Calculated properties

SevenNet-l3i5 (machine-learned potential) run on CsAg2IBrCl in Pmmn, 2/2 superlattice finished: formation energy from the elements = -0.92 eV atom⁻¹
SOGGA run on TaIr in P4/mmm finished: electronic DOS in a window of about ±0.4 eV centered on the Fermi energy = 0.729 states/eV per atom, maximum phonon frequency at Γ (simulation cell) = 184.5 cm⁻¹
HISS run on Cu6TiIn in P21/m, 2 + 2 superlattice finished: electronic DOS in a window of about ±0.4 eV centered on the Fermi energy = 0.298 states/eV per atom
DFT-PBEsol run on W2IrCo in P4/mmm finished: formation energy from the elements = -0.14 eV atom⁻¹